Calculated properties

Within HSE, a Si substitutional on S (SiS) (site 1 of 3) in 6H-ZnS (1 in 24) (remark: doubtful: it includes the strain energy of another functional's geometry) is found to have a substitution energy E_sub of 5.09 eV. Within GGA-PBEsol, In2 P1 Sb1(010) surface (P21/m, #11) (11.0 Å film) is found to have a density of states within about 0.2 eV of the Fermi energy of 0.407 states/eV per atom. Within GGA-PBEsol, Cs2 I6 Th1(111) surface (Fm-3m, #225) (6.9 Å film) is found to have a valence band maximum below the vacuum level of 5.95 eV. Cr1 Mn1 O8 Sb2 (Cmmm, #65) was studied in r2SCAN+rVV10 (remark: not the ground state), where its highest spin magnetic moment among all atomic sites equals 3.483 μ_B. Within r²SCAN, a Hg substitutional on Al (HgAl) in Al1 Mg1 Rh1 Zr1 (F-43m, #216) (1 in 8) is found to have a cell parameter a of 6.451 angstrom, an average bond length at the dopant site (8 nearest neighbors) of 2.848 angstrom and a relative variation of the volume per atom of 0.997 %. Within r²SCAN, a Cu substitutional on Ni (CuNi) (site 3 of 4) in Co1 Fe2 Ni4 Pt7 (P4mm, #99) (12.5% Cu) is found to have a density of states within about 0.4 eV of the Fermi energy of 0.866 states/eV per atom, a near-EF spin polarization of -57.15 %, a net spin magnetisation per cell of 28.28 μ_B and a highest spin magnetic moment among all atomic sites of 3.284 μ_B. A Sc substitutional on Nb (ScNb) in A15 Nb3Ge (16.7% Sc) was studied in r2SCAN-L, where its density of states within about 0.4 eV of the Fermi energy equals 1.123 states/eV per atom. Within optB88-vdW, Au1 Hf1 Ta1 (P4/nmm, #129) is found to have a density of states within about 0.2 eV of the Fermi energy of 0.808 states/eV per atom. The neutral Pt vacancy (VPt) (site 2 of 3) in Pd3 Pt5 (P4/mmm, #123) (32-atom cell, Pt-rich) was studied in GGA-PBEsol, where its formation energy equals 1.00 eV. Within HSE12, Cd3 S1 Te3 Zn1(11-20) surface (R3m, #160) (4.4 Å film) is found to have a calculated Eg (direct) of 3.176 eV. Within RPA@r2SCAN, Li3 P1 S4 (I-42m, #121) (remark: doubtful: it includes the strain energy of another functional's geometry) is found to have a ΔEf of -1.16 eV per atom. Within GGA-PBEsol, a (110) surface slab of Mn1 Mo1 V2 (about 8 Å thick, with Co for the outermost Mn) (remark: doubtful) is found to have a density of states within about 0.2 eV of the Fermi energy of 0.988 states/eV per atom. Within vdW-DF2, La4 S3 Sb1 (Pmmm, #47) is found to have a density of states within about 0.4 eV of the Fermi energy of 0.593 states/eV per atom. Within SG4, a Nb substitutional on Si (NbSi) in C2 Si1 Ti3 (P63/mmc, #194) (1 in 8) is found to have a density of states within about 0.4 eV of the Fermi energy of 0.365 states/eV per atom. A neutral O vacancy in Rb4IrO4 (I4/m) (36-atom cell) was studied in r²SCAN (remark: not the ground state), where its average outward displacement of the defect's nearest neighbors equals 0.409 angstrom and its maximum host-atom displacement equals 0.565 angstrom. Within GGA-PBEsol, Ga5 La6 Zn1(001) surface (Immm, #71) (7.9 Å film) is found to have a surface formation energy of 1.00 J m-2. Within HSE, a neutral Al-on-Ga antisite (AlGa) (site 4 of 4) in Al3 Ga4 N7 (Cm, #8) (28-atom cell) is found to have a calculated max. energy gap near EF of 4.128 eV and a calculated gap between the highest occupied and lowest unoccupied levels of 4.128 eV. A N substitutional on O (NO) (site 3 of 4) in O7 Sc1 Ti2 Y1 (C2, #5) (4.76% N) was studied in HSE (remark: doubtful), where its calculated max. energy gap near EF equals 2.223 eV. The neutral Ti vacancy (VTi) in Pt9 Ti2 Zn1 (P4/mmm, #123) (24-atom cell) was studied in r2SCAN+D3(BJ)-ATM, where its density of states within about 0.4 eV of the Fermi energy equals 0.675 states/eV per atom. A Pb substitutional on Li (PbLi) (next to 1 As, 3 Li and 2 Sb) in As1 Cs2 Li4 Sb1 (Pmm2, #25) (1 in 16) was studied in SOGGA (remark: doubtful), where its substitution energy E_sub equals 1.39 eV. Ga2NP (Cm) was studied in HSE, where its calculated Eg (direct) equals 0.581 eV. Within SOGGA, Zn3Ru2OsF18 (P3) (remark: doubtful: the cell isn't fully relaxed) is found to have a ΔEf of -1.79 eV per atom. Within TASK, a sheet of Ge2PtSe2Te2 (C2/m) (1 layer) is found to have a calculated Eg (direct) of 1.497 eV. Within GGA-PBEsol, the (100) surface of AgCd2AlSe4 (I-42m) (6.0 Å film) is found to have a surface formation energy of 0.55 J m-2. La4 Mo1 S2 Se1 Te8 (Cm, #8) was studied in rev-vdW-DF2, where its mass density equals 6.416 g cm⁻³, its mean distance to the closest neighbouring atom equals 2.890 angstrom, its cell parameter a equals 8.757 angstrom, its lattice constant b equals 8.735 angstrom, its c-axis lattice parameter equals 12.48 angstrom and its lattice angle β of the conventional cell equals 100.1 deg. Ta substituting for Au (next to 10 Au and 2 Sn) in Au5Sn (R32) (1 in 20) was studied in r²SCAN, where its cell parameter a equals 5.154 angstrom, its c-axis lattice parameter equals 14.41 angstrom, its average bond length at the dopant site (12 nearest neighbors) equals 2.923 angstrom and its relative variation of the volume per atom equals 0.109 %. Cl1 I1 N2 Zr2 (Pmm2, #25) was studied in rev-vdW-DF2, where its atomic volume equals 22.0 Å³/atom. Within r²SCAN, a Ti substitutional on Al (TiAl) (site 3 of 4) in Al4 As3 P1 (Pmn21, #31) (1 in 16) is found to have a substitution energy E_sub of 0.78 eV. A neutral Sn-on-Se antisite (SnSe) (site 1 of 8) in Pt3 S2 Se8 Sn2 (P3m1, #156) (45-atom cell) was studied in MS1, where its density of states within about 0.4 eV of the Fermi energy equals 0.172 states/eV per atom. Within HSE03, Pd2 V1 Zn1(110) surface (P4/mmm, #123) (3.9 Å film) is found to have a calculated bandgap of 0.00 eV. Within r²SCAN, Li1 O12 Sr4 Ta3 (Im-3m, #229) (remark: doubtful) is found to have a directional harmonic mean hole mass ⟨1/mh*⟩⁻¹ of 1.665 m0. Within AM05, Ti4MoAl3 (Cm) is found to have a density of states within about 0.4 eV of the Fermi energy of 0.868 states/eV per atom.